Simulation summary

* PbAs2O6 (space group #162), T = 300 K: r²SCAN phonon thermal conductivity (κph) 8.1 W m-1 K-1, phonon thermal conductivity of the isotopically pure crystal 8.1 W m-1 K-1, lattice thermal conductivity at a crystallite size of 100 nm 6.2 W m-1 K-1, lattice component of thermal diffusivity 3.5 mm²/s, CV 2.33 MJ/(m³ K), heat-capacity-weighted anharmonic phonon linewidth as a percentage of frequency 1.3
* CaFe2(P2O7)2 (space group P-1), at 300 K: r²SCAN+U phonon thermal conductivity (κph) 2.6 W m-1 K-1, phonon thermal conductivity of the isotopically pure crystal 2.6 W m-1 K-1, lattice thermal conductivity at a crystallite size of 100 nm 2.2 W m-1 K-1, lattice component of thermal diffusivity 1.2 mm²/s, CV 2.24 MJ/(m³ K), heat-capacity-weighted anharmonic phonon linewidth as a percentage of frequency 3.0
* triclinic niobium trisulphide, T = 300 K: r²SCAN+rVV10 phonon thermal conductivity (κph) 13 W m-1 K-1, phonon thermal conductivity of the isotopically pure crystal 13 W m-1 K-1, lattice thermal conductivity at a crystallite size of 100 nm 7.2 W m-1 K-1, lattice component of thermal diffusivity 6.8 mm²/s, CV 1.85 MJ/(m³ K), heat-capacity-weighted anharmonic phonon linewidth as a percentage of frequency 0.79
* Ba2GeTe2S2 (space group #11), T = 300 K: r²SCAN+rVV10 κL,a 1.1 W m-1 K-1, lattice thermal conductivity along [010] 1.4 W m-1 K-1, c-axis lattice thermal conductivity 1.2 W m-1 K-1
* Ni3(AsO4)2 (space group P-1), at 600 K: r²SCAN+U κL,a 2.8 W m-1 K-1, lattice thermal conductivity along [010] 2.7 W m-1 K-1, c-axis lattice thermal conductivity 2.5 W m-1 K-1
* tetragonal dicopper sulfide, T = 300 K: r²SCAN κL,a 1.2 W m-1 K-1, lattice thermal conductivity along [010] 1.2 W m-1 K-1, c-axis lattice thermal conductivity 0.90 W m-1 K-1; vs measured: Cu2S (phase not stated): thermal conductivity 0.00418 W/(cm K) (293.2 K, electrical conductivity 370 S/cm)
* Sr2MnS3 (strontium manganese sulfide) (space group #62), T = 600 K: r²SCAN phonon thermal conductivity (κph) 1.1 W m-1 K-1, phonon thermal conductivity of the isotopically pure crystal 1.1 W m-1 K-1, lattice thermal conductivity at a crystallite size of 100 nm 0.99 W m-1 K-1, lattice component of thermal diffusivity 0.66 mm²/s, CV 1.69 MJ/(m³ K), heat-capacity-weighted anharmonic phonon linewidth as a percentage of frequency 4.3
* MnZrSnO6 (manganese zirconium tin oxide) (space group #102), T = 600 K: r²SCAN+U phonon thermal conductivity (κph) 7.2 W m-1 K-1, phonon thermal conductivity of the isotopically pure crystal 7.2 W m-1 K-1, lattice thermal conductivity at a crystallite size of 100 nm 5.3 W m-1 K-1, lattice component of thermal diffusivity 2.1 mm²/s, CV 3.34 MJ/(m³ K), heat-capacity-weighted anharmonic phonon linewidth as a percentage of frequency 2.9